## V_O in TiN(001)/m-HfO₂(010)/TiN(001) with 7.5 additional O/nm², site in the monoclinic-phase HfO₂ film with 3 Hf bonds, 4.1 Å from the electrode's outermost plane at interface 1, 9.4×10¹³ cm⁻²
r²SCAN results
remark: one site in one model; the defect moves or rebonds away from this site; includes another atom's leaving its site; only metastable here
number of electrons transferred from the defect to the electrode (Bader): 1.00
shortest distance across the vacancy, Hf-Hf: 3.25 Å

## interstitial H in a stack of orthorhombic Hf0.5Zr0.5O2 between TiN(111) electrodes, 1.8 angstrom from the electrode's outer atomic plane at interface no. 2, 6.3×10¹³ per square centimetre
HSE results
remark: one site in one model; run without spin
number of electrons transferred from the defect to the electrode (Bader): -0.13
QTAIM atomic charge of H: -0.67 e